Calculated properties

| crystal | case | theory | remark | shortest non-bonded adsorbate S to surface O distance [Å] | largest S-C bond length change upon adsorption [Å] | largest C-H bond length change upon adsorption [Å] | largest S-H bond length change upon adsorption [Å] |
|---|---|---|---|---|---|---|---|
| MeSH adsorbed on bare α-MoO3(010) | coverage 0.77 per nm², intact | r2SCAN+rVV10 | the gap nearly closes, so it's sensitive to the cell and method | 3.18 | -0.002 | 0.001 | 0.000 |